{"compound": "Cu2Sn2O5", "space_group": "P4_2, No. 77", "method": "r²SCAN+rVV10", "net spin moment [μB/atom]": 0.00}
{"compound": "Nb4VCo3N", "space_group": "R-3m, No. 166", "method": "GGA-PBEsol", "net spin moment [μB/atom]": 0.00}
{"compound": "BaSiBi2", "space_group": "P-1", "method": "r2SCAN meta-GGA", "remark": "the magnetic order is undecided", "net spin moment [μB/atom]": 0.01}
{"compound": "TiIrCu2", "space_group": "Pnma", "method": "r2SCAN meta-GGA", "net spin moment [μB/atom]": 0.00}
{"compound": "Ti4Fe8Sn3Sb", "space_group": "Pm-3m, No. 221", "method": "r2SCAN meta-GGA", "net spin moment [μB/atom]": 0.00}
{"compound": "TiIrSi", "space_group": "Pnma, No. 62", "method": "r2SCAN meta-GGA", "net spin moment [μB/atom]": 0.00}
{"compound": "Li4Pt9H27", "space_group": "P4/mmm, No. 123", "method": "r2SCAN meta-GGA", "net spin moment [μB/atom]": 0.00}
{"compound": "TaFeAl2", "space_group": "Pmm2, No. 25", "method": "r2SCAN meta-GGA", "net spin moment [μB/atom]": 0.00}
{"compound": "InSnSiN3", "space_group": "Cc, No. 9", "method": "r²SCAN+rVV10", "net spin moment [μB/atom]": 0.00}
{"compound": "K3BiCd2O6", "space_group": "C2/m, No. 12", "method": "r²SCAN+rVV10", "net spin moment [μB/atom]": 0.00}
{"compound": "V4ZnSi3", "space_group": "I4/mcm, No. 140", "method": "r2SCAN meta-GGA", "remark": "the magnetic order is undecided", "net spin moment [μB/atom]": 0.04}
{"compound": "Ca3RuInP4", "space_group": "C2/m, No. 12", "method": "r2SCAN meta-GGA", "net spin moment [μB/atom]": 0.00}